Simulation summary

According to r²SCAN+rVV10, tetrakis(ethylmethylamido)hafnium adsorbed on a full inhibitor layer of trimethoxy(propyl)silane (bound by Si(nPr)(OMe)3 + H* → SiC5H13O2* + CH4O; 2.8 per nm²), less one molecule per cell, on OH-terminated amorphous SiO₂ (4.1 OH nm⁻²) (1.45 nm² supercell) (remark: crowded by its periodic images; one patch of a glass that a learned potential made; the slab has a lower form) has a shortest distance from the molecule's N to the surface's H of 1.75 Å, a height of the precursor's Hf above the undisturbed layer's top heavy atom of -0.5 Å and a net Bader charge of the adsorbed molecule of 0.10 e.